DFT results

crystal; case; theory; remark; adsorption-induced vacuum level shift ΔE_vac (relative to the surface without adsorbate) [eV]
amorphous HfO2 with 6.7 OH per nm²; intact adsorbed NbCl5, coverage 0.84 per nm²; r2SCAN on r2SCAN+rVV10 geometries; "one small patch, and a learned potential made the glass; a bond of the surface opens"; 1.66